Simulation summary

compound  symmetry  system  theory  remark  result
Zr3Ni3CuSn3  P3m1, No. 156  He_i  DFT-r2SCAN  -  binding energy of a single interstitial He atom -1.51 eV; change in cell volume induced by one extra helium atom 4.0 Å3; M_tot(host cell + one He atom) − M_tot(host cell) 0.00 μ_B
ReMnIr2  Pmm2, No. 25  -  DFT-r2SCAN  -  density ρ 18.59 g cm⁻³; decomposition energy ΔEd (compound minus competing phases) 114 meV per atom; atomization energy per atom 6.53 eV per atom; density of states at the Fermi level 0.63 per eV per atom
Y3Sc3CoNi2  P-62m, No. 189  -  DFT-r2SCAN  the magnetic order is undecided  magnetic moment per atom 0.07 μ_B/atom
Co4Zn3Ge3  I4/mmm, No. 139  -  DFT-r2SCAN  -  magnetic moment per atom 0.00 μ_B/atom
In2O3: In2O3 with 2 F and 1 H added, in charge state −1, structure 367c77  -  -  Ours   (PBEsol)  -  energy relative to the initial configuration 0.31 eV
Ba2PdAu  Fm-3m  (211) surface  DFT-r2SCAN  -  surface formation energy 0.51 J/m^2
Pr2SiO4(CN2)  P-1  -  DFT-r2SCAN  4f moments left out  magnetic moment per atom 0.00 μ_B/atom
boron fluoride oxide (BOF)  P21/c, No. 14  (100) surface  r2SCAN+D4  -  surface formation energy 0.09 J/m^2
Sr2ZnGe2OSe4S2  P-421m, No. 113  -  DFT-r2SCAN  -  density ρ 4.28 g cm⁻³; decomposition energy ΔEd (compound minus competing phases) 12 meV per atom; atomization energy per atom 3.99 eV per atom
Zr3O2N2F2  P-3m1, No. 164  -  DFT-r2SCAN  -  density ρ 5.95 g cm⁻³; decomposition energy ΔEd (compound minus competing phases) 109 meV per atom; atomization energy per atom 6.80 eV per atom
β-DyAl3  -  -  DFT-r2SCAN  -  mean atomic volume 19.0 Å3/atom
ZrSnW2S6 (0001) surface  P63/m, No. 176  -  DFT-r2SCAN  -  surface formation energy 0.20 J/m^2